The (001) face of Sc5CN4 in I4/m (4.5 Å film) was studied in rev-vdW-DF2, where its E_vac − EF equals 4.1 eV.

Within r2SCAN, a (111)-cut slab of Y2FeGa6 (about 15 Å thick (on the ordered crystal's own axes), with Al for the outermost Ga) is found to have an E_vac − EF of 4.3 eV.

The (001) surface of ZrPdGe in Pnma (11.5 Å film) was studied in PBEsol, where its E_vac − EF equals 3.7 eV.

Within PBEsol, the (010) face of Mg2PtPd3 in Cmmm (18.2 Å film) is found to have an E_vac − EF of 4.5 eV.

The (100) face of WFeIr2 in I4/mmm (5.7 Å film) was studied in r2SCAN, where its E_vac − EF equals 5.0 eV.

A (10-10) film of Hf3RhCo2Al3 (about 12 Å thick (on the ordered crystal's own axes), with Ti for the outermost Hf) was studied in PBEsol, where its E_vac − EF equals 4.0 eV.

Within r2SCAN, the (10-11) face of TaCo6Si6 in P6/mmm (10.9 Å film) is found to have an E_vac − EF of 5.1 eV.

The (110) face of AuPb3 in I-42m (8.5 Å film) was studied in HSE06, where its E_vac − EF equals 3.6 eV.

Within r2SCAN, the (110) face of AuCuSi in F-43m (10.1 Å film) is found to have an E_vac − EF of 4.7 eV.

Within r2SCAN, the (100) face of TaNi2Al5 in I4/mmm (5.9 Å film) is found to have an E_vac − EF of 4.5 eV.

Within vdW-DF-cx, the (110) face of W8Cr in I4/mmm (13.2 Å film) is found to have an E_vac − EF of 4.6 eV.

Within r2SCAN, the (010) face of Ti5In in Amm2 (5.9 Å film) (remark: doubtful: the cells may differ in a second way, such as a distortion that only some of them made, so their differences needn't come from the stated change) is found to have an E_vac − EF of 3.9 eV.

A (010)-cut slab of AgCo2NiF8 (about 10 Å thick (on the ordered crystal's own axes), with H for the outermost F) was studied in r2SCAN, where its E_vac − EF equals 5.5 eV.

Within r2SCAN, a (101)-cut slab of Hf5AlPb2 (about 7 Å thick, with Bi for the outermost Pb) is found to have an E_vac − EF of 3.6 eV.

The (110) face of rocksalt scandium monoselenide (15.3 Å film) was studied in r2SCAN+D3(BJ), where its E_vac − EF equals 3.1 eV.

Within r2SCAN+SOC, the (010) face of PdAg4Sn in C2/m (4.3 Å film) is found to have an E_vac − EF of 4.3 eV.

The (101) face of Ti4CuBi2 in I4/mcm (8.7 Å film) was studied in r2SCAN, where its E_vac − EF equals 3.8 eV.

The (110) surface of Ti2Ni3Si4 in Cmce (4.7 Å film) was studied in r2SCAN+rVV10, where its E_vac − EF equals 4.8 eV.

The (101) surface of Nb2Ni in I4/mcm (11.4 Å film) was studied in r2SCAN, where its E_vac − EF equals 4.1 eV.

Within MS-PBEl, the (110) face of Pd4SiP in I4_1/amd (4.0 Å film) is found to have an E_vac − EF of 4.8 eV.

Within PBEsol, the (100) surface of Nb5Bi in Cmmm (4.6 Å film) is found to have an E_vac − EF of 4.3 eV.

Within r2SCAN, the (110) face of Cr4N in Fdd2 (9.4 Å film) is found to have an E_vac − EF of 3.9 eV.

Within r2SCAN, the (110) face of Ca2PtPd in Fm-3m (7.3 Å film) is found to have an E_vac − EF of 3.3 eV.

The (110) face of MgHf2Zr in P4mm (8.8 Å film) was studied in r2SCAN+SOC, where its E_vac − EF equals 3.8 eV.